Simulation summary

Crystal & System & Method & Remark & one third of the trace of the static dielectric tensor at fixed strain & Lowest principal static κ at fixed strain & Middle principal static relative permittivity at fixed strain & ε_max^S (static, largest principal value) \\
\hline
tetragonal HfO₂:Ba,W (P42/nmc, 6.25% Ba and 6.25% W relative to all cations) & fully relaxed Hf₂₈Ba₂W₂O₆₄ supercell, one special quasi-random structure & DFT-PBEsol & the same calculation in r2SCAN+rVV10 missed its lab check; the tetragonal cell is distorted, and is tetragonal only on average & 37.2 & 24.8 & 38.5 & 48.3 \\
monoclinic Hf₀.₅Zr₀.₅O₂, space group P21/c, with Y on 9.38% and V on 9.38% of cation sites & fully relaxed Hf₁₃Zr₁₃Y₃V₃O₆₄ supercell, one special quasi-random structure & DFT (LDA) & - & 22.7 & 18.2 & 24.5 & 25.5 \\